We ran LAK on r²SCAN geometries on β-Ga2O3 (C2/m) with S on 5.56% of the O sites (3.2×10²¹ cm⁻³) (periodic array of neutral dopants, site beside 3 Ga (1 of them tetrahedral), at the undoped r2SCAN lattice, no spin-orbit coupling) (remark: not checked against measurements; the valence band edge is ill-defined) and found that its calculated mean energy of the lowest impurity band in the gap (above the valence band edge) is 0.23 eV, its calculated bottom of the lowest impurity band in the gap (above the valence band edge) is 0.04 eV, its calculated top of the lowest impurity band in the gap (above the valence band edge) is 0.40 eV, its filling of the lowest impurity band in the gap is 100 %, its share on S of the lowest impurity band in the gap is 29 % and its share on S's neighbors of the lowest impurity band in the gap is 9 %.